Computed values

NbMnGe (P-62m), (10-10) slab, slab thickness = 5.5 Å | DFT (LDA) | work function φ: 4.41 eV
Cu (Fm-3m), Li_Cu defect, 1-in-27 replacement | DFT-PBEsol (remark: doubtful: the k-mesh, or the interpolation on it, may be too coarse) | mean density of states in a window of roughly ±0.4 eV centred on EF: 0.300 states/eV per atom